{"compound": "amorphous phase of In-Ga-Zn-O with 1:1:4 cation stoichiometry", "system": "O atom (bonded to 4 Zn; 2.99 Å from the defect) at an O vacancy with one H 4.2 Å away (charge -1; as H on metal; the missing O was bonded to 4 Zn; the metals nearest to the vacant site are Zn at 1.5 Å, Zn at 1.7 Å, In at 2.1 Å, Zn at 2.7 Å and Zn at 3.3 Å)", "method": "HSE06 on r2SCAN geometries", "remark": "such values missed their lab check; a learned potential made the glass; it may ionize in a larger cell; metals trap two of the electrons, and in HSE06 such forms are almost never as stable as charge +1", "C_Q (e²qQ/h) of ¹⁷O [MHz]": -2.24}